Calculated properties

| formula | system | theory | remark | calculated mean energy of the second-lowest minority-spin As p level in the gap (above the valence band edge) [eV] | calculated bottom of the second-lowest minority-spin As p level in the gap (above the valence band edge) [eV] | calculated top of the second-lowest minority-spin As p level in the gap (above the valence band edge) [eV] | filling of the second-lowest minority-spin As p level in the gap [%] | share on As of the second-lowest minority-spin As p level in the gap [%] |
|---|---|---|---|---|---|---|---|---|
| P-3m1 HfS2 doped with 3.1×10^20 cm^-3 As on S sites (1.04% substitution) | layered crystal in bulk form, neutral dopant superlattice, r2SCAN+rVV10 cell parameters of the undoped host, SOC excluded | r²SCAN on r²SCAN+rVV10 geometries | not checked against measurements; the valence band edge is ill-defined | 0.64 | 0.61 | 0.67 | 0.0 | 33 |